Simulation summary

At the rev-vdW-DF2 level, C2H2* → 2 CH* on Ru(10-15) shows a d(C–C) at the saddle point for the bond being cleaved of 2.09 Å, an absolute value of the transition-state imaginary frequency, frozen slab of 457 cm⁻¹, a Bader charge on the adsorbate in the transition state (net) of -0.84 e and a zero-point energy correction to the forward activation energy of -0.04 eV.

At the ωB97M-V//ωB97X-D3(BJ) level, gaseous TiCp(OMe)2⁺ (cation of: (cyclopentadienyl)dimethoxotitanium) shows a 2S+1 (ground state) of 1.

At the HSE06 (partly with r2SCAN force constants) + T-matrix and Boltzmann transport level, a substitutional Ce dopant in diamond (C) (neutral charge state, defect density 1×10²⁰ cm⁻³) (remark: the same calculation in r2SCAN missed its lab check; from a small supercell, whose images affect the defect strongly) shows a defect contribution to the mean phonon scattering rate at 4 THz of 1700 ns⁻¹, a defect contribution to the mean phonon scattering rate at 6 THz of 46 ns⁻¹, a defect contribution to the mean phonon scattering rate at 8 THz of 39 ns⁻¹, a defect contribution to the mean phonon scattering rate at 12 THz of 73 ns⁻¹, a defect contribution to the mean phonon scattering rate at 16 THz of 150 ns⁻¹ and a defect contribution to the mean phonon scattering rate at 24 THz of 150 ns⁻¹.

According to optB88-vdW//rev-vdW-DF2, the reaction Ir(hfac)* → Ir(CF3C(O)CC(CF3)O)* + H* on Ir(111) (hfac: hexafluoroacetylacetonate) (remark: the same calculation in rev-vdW-DF2 missed its lab check) has a forward barrier E_a,fwd, referenced to the adsorbed reactant of 1.40 eV.

At the transition-state theory on optB88-vdW//r2SCAN+rVV10 level, the reaction Cl* + BuSH → SBu* + HCl (BuSH = butanethiol) on (0001) face of beta-Si3N4 with a mixed termination of 6.0 Cl and 6.0 NH per square nanometre (lateral cell area 1.50 nm², under 10 Pa of gas) (remark: r2SCAN+rVV10 missed its lab check on sticking probabilities) shows an Arrhenius activation energy at 250 °C, relative to the adsorbed state of 1.80 eV, a base-10 logarithm of the unimolecular rate constant from the adsorbed state in s⁻¹ at 250 °C of -6.5, a log10(k_rev/s⁻¹) at 250 °C of -3.3 and a decadic logarithm of the reaction probability per incident molecule at 250 °C of -19.3.

According to rev-vdW-DF2//r2SCAN+rVV10, the reaction Zr* + 4 F* + HBr(g) → Zr vacancy + ZrF3Br(g) + HF(g) at a top Zr atom (originally bonded to already come out onto the surface, 6.4 Å from its site, and has 6 F) on fluorinated monoclinic ZrO2(-111), with 18.0 F per nm² (in a rebuilt form of the surface, 1.33 nm² cell) (remark: r2SCAN+rVV10 missed its lab check on which materials etch; the surface has many rebuilt forms, and lower ones may exist; the surface is metastable, as it has a lower form) has an overall energy of reaction per atom etched of 2.24 eV.

At the HSE06-D3(BJ)//r2SCAN+rVV10 level, the etch reaction MnCl2(s) + NH3(g) → MnCl2(NH3)(g) of bulk solid phase of MnCl2 (R-3m) (remark: only r2SCAN+rVV10 has a lab check's verdict) shows an overall energy of reaction per atom etched of 1.35 eV.

According to HSE06, S-site Pb in free-standing 2H-MoS2 single layer (remark: a lower bound, as the guest's own compounds aren't counted; not checked against measurements) has an E^f(q = 0) at the Mo-rich limit, Pb chemical potential set by bulk fcc Pb of 1.18 eV and an E^f(q = 0) at the S-rich limit, Pb chemical potential set by bulk fcc Pb of 2.64 eV.

According to transition-state theory on ωB97M-V//r2SCAN+rVV10, the reaction O-H* + GeCl4 → O-GeCl3* + HCl on amorphous SiO2 with 4.1 OH/nm² (lateral cell area 1.45 nm², under 10 Pa of gas) (remark: r2SCAN+rVV10 missed its lab check on sticking probabilities; a higher saddle may lie on the way; one patch of a glass that a learned potential made; the slab has a lower form) has a log10(k_rev/s⁻¹) at 250 °C of 4.7 and a decadic logarithm of the reaction probability per incident molecule at 250 °C of -9.3.

According to harmonic transition-state theory on rev-vdW-DF2, ZnCl* + * → Zn* + Cl* on Rh(111), with * a surface site (remark: this method missed its lab check on barriers) has a log10(k_f/s⁻¹) at 200 °C of 10.1, a log10(k_f/s⁻¹) at 300 °C of 10.4, a log10(k_f/s⁻¹) at 400 °C of 10.6 and a log10(k_rev/s⁻¹) at 300 °C, per site at unit coverages of 9.2.

According to scalar-relativistic CCSD(T), a free pair of neutral oxygen and tungsten atoms (lowest electronic state found, classical scattering, repulsive part of the potential, vs. center-of-mass energy) (remark: not checked against measurements) has a momentum-transport cross section for collisions at 100 eV of 2.71 Å², a momentum-transport cross section for collisions at 300 eV of 1.72 Å², a momentum-transport cross section for collisions at 1000 eV of 0.913 Å² and a momentum-transport cross section for collisions at 3000 eV of 0.445 Å².

According to r2SCAN+rVV10, Os grown pseudomorphically on Al(110) (1-monolayer film) (remark: the first layer mixes with or tears the substrate; includes a change of the substrate itself) has a surface work function of 4.49 eV, a minimum first-layer–substrate Al distance of 2.49 Å, a net atomic charge from Bader analysis, per first-layer atom of -3.01 e, a surface-layer spin moment per atom, magnitude, from Hirshfeld analysis of 0.00 Bohr magnetons and a surface-layer d-band centre with respect to the Fermi level of -1.39 eV.

At the LDA level, monoclinic (P21/c) ZrO2 with Gd on 6.25% of the cation sites and compensating vacancies on 1.56% of the O sites (clamped to the polar phase's (111) plane at +2% biaxial strain, in its own lowest orientation, one quasi-random Zr30Gd2O63 cell) (remark: not checked against measurements; 4f levels left out) shows a calculated electronic band gap (counting any defect levels) of 3.5 eV.

At the ωB97X-D3(BJ) level, gaseous RuCl2(CO)⁺ (quartet, cation of: carbonyldichlororuthenium) (remark: a ground state's spin is unsure) shows a zero-point vibrational energy of 0.293 eV, a lowest harmonic vibrational wavenumber of 69 cm⁻¹ and a highest vibrational frequency in the harmonic approximation of 2322 cm⁻¹.

According to LC-ωPBE-D3(BJ)/SMD//B3LYP-D4, the aqueous cleavage of the Si-O bond of SiF2-O in the ring SiF2O(SiH2O)2 (a cluster model of strained SiO2) by acid hydrolysis with H3O⁺ (1 M etchant, 3 more waters treated explicitly, associative channel) (remark: this method missed its lab check; probably too high, as the hydronium must stay beside the bond) has a Gibbs free energy of the reactant complex relative to the separated reactants at 25 °C of 34.8 kJ mol⁻¹, a relative free energy ΔG of the adduct IM1 at 25 °C (separated reactants taken as zero) of 70.3 kJ mol⁻¹, a Gibbs energy ΔG at 25 °C of transition state 2 (2 hydrogen transfers) referenced to infinitely separated reactants of 75.4 kJ mol⁻¹, a Gibbs free energy change from the separated reactants to the second intermediate, an adduct, at 25 °C of 65.6 kJ mol⁻¹ and a Gibbs free energy change from the separated reactants to the product complex at 25 °C of 33.6 kJ mol⁻¹.

At the r2SCAN+rVV10 level, a free-standing Hf0.5Zr0.5O2 slab (parent phase: monoclinic P21/c, orientation: (-101), cation layers: 8) (Hf/Zr alternating plane by plane, after adsorption of 1 HCl per side per 35 Å² cell) (remark: not checked against measurements; sensitive to the arrangement of H; the k-mesh can miss a band edge) shows an average ionization potential of the two surfaces of 8.00 eV, a mean electron affinity of the two faces of 3.73 eV and a calculated electronic band gap (counting any surface states) of 4.3 eV.

At the RPBE//rev-vdW-DF2 level, decomposition of adsorbed Rh(C2H4)F5 to adsorbed RhF5 and adsorbed C2H4 on Al/Rh-terminated RhAl(110) (remark: this method puts whole depositions too far uphill) shows a reaction energy with each species adsorbed separately of -1.07 eV.

At the r2SCAN+rVV10 level, an adatom of Cl on free-standing monolayer InSe (remark: such values missed their lab check) shows a (+/0) defect level above the top of the valence band of 1.16 eV, a donor ionization energy (+/0) of 0.91 eV and a vacuum-referenced (+1/0) charge transition level of -5.11 eV.

According to rev-vdW-DF2, gaseous GaC9F6H16NO2, the monomer of Ga2(C7H10F6NO2)2(Me)4 (C7H10F6NO2 has SMILES COCCNCC([O-])(C(F)(F)F)C(F)(F)F) (from the crystal with space group P21/c, 2 formula units per primitive cell, hypothetical packing copied from the In analogue) (remark: the molecule's bonds changed as the crystal relaxed, so its structure may be wrong) has a dipole moment μ of 7.27 D.

At the ωB97M-V/SMD//B3LYP-D4 level, the aqueous cleavage of the Ti-N bond of Ti(OH)3-NH2 (a cluster model of the oxidised surface of a nitride of Ti) by H3PO4 (3 further explicit waters, etchant at 1 mol/L, a path on which the metal first binds the new group) (remark: this method missed its lab check; the change with temperature is unreliable; the metal has fewer neighbors than in many solids, so may react far more easily than its film; the metal may hold too few waters; ωB97M-V's barriers on metals are below measured ones) shows a Gibbs free energy barrier at 80 °C (largest rise from the reactants or any preceding minimum) of 37.5 kJ mol⁻¹, a log10 of the pseudo-first-order Eyring rate constant per bond in s⁻¹ at 80 °C and 1 mol/L etchant of 7.3, a Gibbs free energy barrier at 160 °C (largest rise from the reactants or any preceding minimum) of 35.7 kJ mol⁻¹ and a log10 of the pseudo-first-order Eyring rate constant per bond in s⁻¹ at 160 °C and 1 mol/L etchant of 8.6.

According to r2SCAN+rVV10, the reaction 1/2 O2(g) → O(surface) on O/Cu(110) with 8.4 O atoms nm⁻² adsorbed on the originally clean surface (A = 0.72 nm² per surface cell) (remark: this method missed its lab check; a rebuilt layer, which a real surface needn't reach) has a mean differential reaction energy over the range from zero to this coverage of -2.08 eV and an avg. reaction energy, initial coverage 5.6 nm⁻², final coverage as stated of -1.86 eV.

According to B2GP-PLYP-D3(BJ)//ωB97X-D3(BJ), the formation of the SiH3⁺/TeCl⁻ ion pair in electron collisions with free Te(SiH3)Cl molecules (remark: not checked against measurements) has a 0 K thermochemical limit for the reaction of 8.27 eV.

At the transition-state theory on rev-vdW-DF2//r2SCAN+rVV10 level, the reaction Si3H8(g) + H* → Si2H5* + SiH4(g) (exchange with a surface group; the molecule's Si atom gives one of its own H atoms to the leaving group, and takes the surface's) at a surface Ge atom on H-covered Ge(111) (1.25 nm² cell) (remark: not checked against measurements) shows a log10 of the rate in s⁻¹ per unoccupied site for gas-phase reactant at 1 Torr crossing the barrier at 300 °C of -10.3, a log10 of the rate in s⁻¹ per unoccupied site for gas-phase reactant at 1 Torr crossing the barrier at 400 °C of -8.5, a log10 of the rate in s⁻¹ per unoccupied site for gas-phase reactant at 1 Torr crossing the barrier at 500 °C of -7.2, a log10(k/s⁻¹) from the adsorbed state at 300 °C of -1.3, a log10(k/s⁻¹) from the adsorbed state at 400 °C of 0.7 and a log10(k/s⁻¹) from the adsorbed state at 500 °C of 2.1.

According to ωB97M-V//r2SCAN+rVV10, acetic acid adsorbed on Si(100)-(2×1), with one NH2 and one H on each dimer, and every NH2 on the same side of the row (coverage 0.85 per nm², reacted: 1 of its O on 1 Si, 1 of its C on 1 Si, inserted into a surface bond, and in the surface 1 Si-Si bond opened) (remark: not checked against measurements; other products may be lower) has a ΔE_ads, reactive, from the gas phase (exothermic < 0) of -1.17 eV.

At the scalar-relativistic PBE0 level, a free pair of neutral potassium and gallium atoms (head-on impact, CM-frame energies, lowest electronic state obtained) (remark: not checked against measurements) shows a closest-approach distance at 1000 eV of 0.518 Å and a closest-approach distance at 3000 eV of 0.3468 Å.

According to ωB97M-V//r2SCAN+rVV10, the reaction O-H* + HfCl4 → O-HfCl3* + HCl at a full inhibitor layer of (dimethylamino)trimethylsilane (bound by SiMe3(NMe2) + H* → SiC3H9* + C2H7N; 2.7 per nm²), less one molecule per cell, on native oxide of tungsten, modeled as amorphous WO3 with 4.1 OH per nm² (slab cell with a surface area of 1.46 nm²) (remark: not checked against measurements; one patch of a glass that a learned potential made) has a reaction energy to the fully separated products, referenced to the separated reactants of 0.17 eV.

At the RPBE//r2SCAN+rVV10 level, the removal of one surface atom as H2O(g) on initially bare anatase TiO2(101), after adsorbing 3.4 HBr per nm² (1.16 nm² cell) (remark: not checked against measurements; an upper bound) shows an energy cost of removal at the easiest site found, with any ligands abstracted from the surface of 0.68 eV.

According to r2SCAN+rVV10, the reaction Si-N + NH3 → Si-NH2 + H-N of one molecule with one Si-N bond in glassy Si2N2O (bond selected as typical, Si–N distance 1.75 Å, first shell of 4 N for the attacked Si and 3 Si for the leaving N, Si–N–Si angles involving the bond 90°, 151°) (remark: barely checked against measurements; a learned potential made the glass; other bonds change too; probably about 0.2 eV too low, to judge by coupled cluster on molecules; the highest of 2 saddles; includes the molecule's move from another atom, where it may react more easily; leaves out any barrier to the bond's final parting) has an E_TS − E(lowest state of the molecule beside the bond) of 2.47 eV.

At the r2SCAN+rVV10 level, CO adsorbed on fluorinated bixbyite Y2O3(111), with 3.1 bridging F per nm² (coverage 0.52 per nm², intact) (remark: not checked against measurements) shows an adsorption energy, defined as E(adsorbate/surface) − E(surface) − E(free adsorbate) of -0.44 eV.

According to PBE0-D3(BJ)//ωB97X-D3(BJ), gaseous CH3 (name: methyl radical) (remark: this method's mean absolute error is over its lab check's limit) has an EA (adiabatic) of -0.07 eV.

At the PBEsol ΔSCF on r2SCAN geometries level, an N atom (bonded to 5 Ti at 1.98 to 2.35 Å; 2.5 Å from the defect's centre; in the electrode's outer plane) at interstitial N (1.7 Å into the monoclinic HfO2(010) from the electrode's outer plane) in a stack of monoclinic HfO2(010) between TiN(001) electrodes with 3.7 more O per nm² (remark: atoms' shifts narrowly missed their lab check; one small model of the interface; includes a wider rearrangement of the stack) shows a ΔBE (N 1s, same atom, with defect minus without) of -0.29 eV, an initial-state part of the defect-induced N 1s BE shift (same atom, with vs. without the defect) of -0.28 eV and a screening part of the defect-induced N 1s core-level shift (same atom, with vs. without the defect) of -0.01 eV.

According to r2SCAN+rVV10, the reaction Mo(CO)6 → Mo(CO)5* + CO at a full inhibitor layer of HCOOH (bound by HCOOH + OH* → CHO2* + H2O; 4.5 per nm²) on amorphous Al2O3 with 7.2 OH/nm² (slab cell with a surface area of 1.11 nm²) (remark: not checked against measurements; one patch of a glass that a learned potential made; the slab has a lower form) has a reaction energy from the separated reactants to the adsorbed products of 1.27 eV and a reaction energy to the fully separated products, referenced to the separated reactants of 1.45 eV.